DFT results

BaGeSi5N8 in Pmn21 / DFT-HSE06 / theoretical minimum direct band gap: 4.85 eV / bandgap calculated with spin–orbit coupling (SOC): 4.61 eV / crystal density: 4.18 g/cm³ / decomposition energy (negative if stable): 18 meV/atom
MgCuP in P-62m / DFT-PBEsol / E_form: -0.46 eV atom⁻¹